crystal; symmetry; theory; CBM effective mass [m0]
Sr2LuO3F; P4/nmm; r2SCAN; 0.44
YSc2Ga2N5; R3m; PBEsol; 0.28
BaInAlO4; I4mm; LDA+U+SOC; 0.26
Al4B3As7; R3m; PBEsol; 0.12